Simulation summary

r2SCAN meta-GGA gives grain-boundary Cl in fcc Cu (Σ9 asymmetric tilt, planes (111)/(-1-15), axis [1-10]) (substitutional at a Cu site 1.6 Å from the GB plane, one solute per 1.00 nm²) (remark: this method missed its lab check) a segregation energy ΔE_seg from a bulk Cu substitutional site (negative if bound) of -0.75 eV.